First-principles data

| Crystal | Space group | Theory | Calculated band gap Eg [eV] | experimental value |
|---|---|---|---|---|
| NaNbO3 | No. 160 | r2SCAN | 2.9 | NaNbO3 (Pbcm): band gap 3.48 eV |